Computed values

Calculations on a Ga atom (bonded to 5 O; 3.47 Å from the defect) at an O vacancy holding one H (charge -1; as H on metal; the missing O was bonded to 1 In and 2 Ga; nearest metals Ga at 1.3 Å, Ga at 2.0 Å, In at 2.2 Å, Ga at 3.5 Å and Ga at 3.6 Å) in indium gallium oxide (amorphous, 1 In per 5 Ga) with LAK on r2SCAN geometries (remark: such values missed their lab check; a learned potential made the glass; metals trap two of the electrons, and in HSE06 such forms are almost never as stable as charge +1) yield a C_Q (e²qQ/h) of ⁷¹Ga of 11.0 MHz.

Calculations on the aqueous cleavage of the Si-Si bond of SiF2-Si on an edge of a ten-atom cage cut from silicon and capped with H, as on a (100) face (a cluster model of silicon) by water (helped by NH3) (3 further explicit waters, etchant at 1 mol/L, associative path) with ωB97M-V/SMD//B3LYP-D4 (remark: this method missed its lab check) yield a maximum Gibbs energy rise from the reactants or any minimum to a later transition state at 25 °C of 29.2 kJ mol⁻¹, a log10 of the reaction rate per bond in 1/s from the Eyring equation at 25 °C with 1 M etchant of 7.7 and a log k_2 (Eyring, per bond, k_2 in M⁻¹ s⁻¹, 25 °C, infinite dilution) of 7.7.

With HSE06 on r2SCAN geometries, we obtain for P-4m2 GaAlAs2 with 6.8×10²⁰ Cd atoms/cm³ occupying 6.25% of the Al positions (ordered alloy, periodically repeated neutral dopants, lattice constants fixed at the undoped r2SCAN values, no SOC) (remark: not checked against measurements) a number of delocalised holes introduced per dopant of 1 and a calculated host bandgap before doping of 1.825 eV.

With DFT-HSE06, we obtain for O(i)–Zn(Si) in Si-I (M_tot = 0 μ_B at q = 0, M_tot = 1 μ_B at q = -1, metastable state at q = 0) (remark: such energies were too low in their lab check) an E_em^vert (e⁻ capture, initial q = 0) of 0.06 eV, a vertical photoionisation energy for electron release from charge state -1 of 0.74 eV, a vertical luminescence energy for valence-band hole capture, initial defect charge -1 of 0.40 eV and a vertical optical transition energy for hole ionization at q = 0 of 1.08 eV.